Simulation summary

formula, space group, case, functional, remark, interaction energy of the pair (negative for attraction) [eV]
Sr3Ca5LuAs6, "C2/m, no. 12", close pair, PET-OMat-S+D3(BJ) (machine-learned potential), -, 0.327
Sc2Mo2Cr7Co, "Cmm2, no. 35", close pair, TM, doubtful: it includes the strain energy of another functional's geometry, -0.140
Ge6Si9Sb, P1, middle pair, GGA-PBEsol, "doubtful: the cell, or its vacuum, may be too small for this result", 0.306
Cr7Ge, Im-3m, far pair, MS-PBEl, doubtful: the reference from which the result counts may be unsound, 2.823
Ca2Hf2Ge2O9Cl, "P1, no. 1", middle pair, MS0, doubtful: it includes the strain energy of another functional's geometry, -2.658
Cd2Sn4Zn2O7N, P1, far pair, MACE-MPA-0+D3(BJ) (machine-learned potential), -, 0.025
CuPd7Ag10, P1, far pair, HISS, doubtful: it includes the strain energy of another functional's geometry, 0.124
ZrMo3S7Cl, "P1, no. 1", middle pair, optB88-vdW, doubtful: it includes the strain energy of another functional's geometry, 0.445
Mg4Cd4S2AsTe5, "P1, no. 1", close pair, PET-OMat-S (machine-learned potential), -, 0.276
In8MgSe7, "P3m1, no. 156", far pair, rVV10, doubtful, -0.903
In9Ga3SbSe11, P-62m, middle pair, rVV10, -, -0.134
In2B25P27, "R3m, no. 160", far pair, vdW-DF3-opt2, doubtful: it includes the strain energy of another functional's geometry, -0.952
Bi2Fe4SO8, Pm, close pair, SevenNet-0 (machine-learned potential), not the ground state, 0.270
Cd3Zn6Se3AsTe5, "P1, no. 1", close pair, SOGGA, doubtful: it includes the strain energy of another functional's geometry, 0.095
Cd2Al7GeAs8S2, "Pm, no. 6", close pair, GGA-PBEsol, doubtful: a label or description may not fit the structure that was computed, -0.154
Ni5SbGe2S8, I-4m2, far pair, HSEsol, doubtful: it includes the strain energy of another functional's geometry, -0.202
In7GeN6As2, "P1, no. 1", close pair, SevenNet-0 (machine-learned potential), -, -0.236
Ca2Au4SO7, "P1, no. 1", middle pair, r²SCAN, -, -0.123
Nb2Pt2S7Br, "P3m1, no. 156", middle pair, TPSS, doubtful: it includes the strain energy of another functional's geometry, 0.995
Ti3Sn6S6P2Se10, "P1, no. 1", close pair, r2SCAN+D3(BJ), doubtful: it includes the strain energy of another functional's geometry, 0.037
Ga6Al9As2P10Sb3, "C2, no. 5", middle pair, GGA-PBEsol, doubtful: the reference from which the result counts may be unsound, 0.035
In8PoS7Se4, P1, far pair, PET-MAD-S 1.6 (machine-learned potential), -, -0.061
Be7FeCu8, "Cmmm, no. 65", middle pair, PET-OMat-S (machine-learned potential), -, -0.103
Nb2PtRh5, Fmm2, close pair, AM05, doubtful: it includes the strain energy of another functional's geometry, 0.085